Calculated properties

compound	symmetry	system	functional	remark	square-wire resistivity at 295 K (5 nm wide) [μΩ cm]	square-wire resistivity at 295 K (10 nm wide) [μΩ cm]	square-wire resistivity at 295 K (20 nm wide) [μΩ cm]
orthorhombic Ta$_{3}$B$_{4}$	Immm, No. 71	(111) single crystal, in-plane transport perpendicular to [1-10], fully diffuse surface scattering (p = 0)	r2SCAN + a Boltzmann size-effect model	not checked against measurements; its bulk resistivity comes from a calculation that missed its lab check	35.6	23.2	16.9